Computed values

* amorphous mixed oxide of indium, gallium and zinc in the atomic proportions 3:1:1, O atom (bonded to 4 In; 2.99 Å from the defect) at an O vacancy (charge +2; the missing O was bonded to 3 In; nearest metals In at 2.4 Å, In at 2.5 Å, In at 3.0 Å, Zn at 3.1 Å and In at 3.2 Å): HSE06 on r2SCAN geometries (remark: such values missed their lab check; a learned potential made the glass) quadrupole coupling C_Q of ¹⁷O -3.51 MHz
* the reaction NbF5* → NbF4* + F* on Si-terminated NbSi2(10-12) precovered with 13.7 F per nm², 1.53 nm² cell: rev-vdW-DF2 (remark: this method missed its lab check on clean surfaces' barriers; the surface itself rearranges; the layer rearranges into a higher form than its reference, and a lower one may exist; may include a further rebuilding of the surface; no saddle, and the path may rise further) energy of the proposed path's top relative to the gas-phase reactant 2.31 eV
* a-Ta2O5 at a surface coverage of 4.7 OH/nm², reaction O-AlMe2* + H2O → O-AlMe(OH)* + CH4 (co-reactant's ligand exchange; following O-H* + AlMe3 → O-AlMe2* + CH4; the grafted Al is bonded to one O and one OH of the surface), simulation cell of area 1.27 nm²: transition-state theory on rev-vdW-DF2//r2SCAN+rVV10 (remark: r2SCAN+rVV10 missed its lab check on barriers; a lower path may exist; one patch of a glass that a learned potential made) log10 of the rate of crossing the barrier in s⁻¹ (from the gas at 1 Torr, per free site, 100 °C) -0.9, log10 of the rate of crossing the barrier in s⁻¹ (from the gas at 1 Torr, per free site, 200 °C) -0.5, log10 of the rate of crossing the barrier in s⁻¹ (from the gas at 1 Torr, per free site, 300 °C) -0.2, log10 of the rate of crossing the barrier in s⁻¹ (from the gas at 1 Torr, per free site, 400 °C) -0.1, log10 of the rate constant of crossing the barrier in s⁻¹ (from the adsorbed state, 100 °C) 0.1, log10 of the rate constant of crossing the barrier in s⁻¹ (from the adsorbed state, 200 °C) 2.6
* substitutional Mg on the Cu sublattice at the Al-terminated θ-CuAl2(001)/TiN(001) coincidence interface, one solute per 0.72 nm² of interface, lattice-matched at 1:4 surface cells with a 0° twist, mismatch strain of 0.3% and 0.3% taken up by TiN: RPBE (remark: not checked against measurements; an idealized interface, with no sites tried inside the TiN) segregation energy from a substitutional site in bulk CuAl2 (negative if bound) (most stable site) 0.12 eV
* pristine m-ZrO2(-111), ordered monolayer of the phosphonic acid C12H11O3P (R-PO(OH)2 → RPO3H* + H*, R = biphenyl-4-yl, H* on a surface anion), areal density 4.51 nm⁻², 2-molecule supercell: rev-vdW-DF2 (remark: this kind of calculation missed its lab check; a proton has passed between the heads, so the equation gives their average form) monolayer thickness (from the uncoated surface's top atom to the molecules', not counting H) 10.1 Å
* gaseous AlC7H16N, the monomer of Al2(C5H10N)2(Me)4 (C5H10N has SMILES [NH-]C1CCCC1), from the crystal with space group P41212, 4 formula units per primitive cell: rev-vdW-DF2 dipole moment 0.48 D
* isolated Sn adatom at the A step of stepped Hf(0001) (square microfacet): transition-state theory on RPBE with PBEsol's prefactor (remark: the same calculation in r2SCAN+rVV10 missed its lab check on barriers; the slab's magnetism may be an artefact) rate per path of hopping along the step's foot (25 °C) 7.3e+06 s⁻¹, rate per path of hopping along the step's foot (100 °C) 9e+07 s⁻¹, rate per path of hopping along the step's foot (250 °C) 1.6e+09 s⁻¹, rate per path of hopping along the step's foot (400 °C) 7.7e+09 s⁻¹
* monoclinic HfO2 in P21/c, Nb on Hf's site next to S on O's site, in its lowest form at each charge: DD-r2SCAN (remark: its two charges lie on unlike sites or axes; not checked against measurements) transition level above valence band (+1/0) 4.03 eV, pressure coefficient of the transition level's height above the valence band (+1/0) 19 meV/GPa, pressure coefficient of the transition level's depth below the conduction band (+1/0) -11 meV/GPa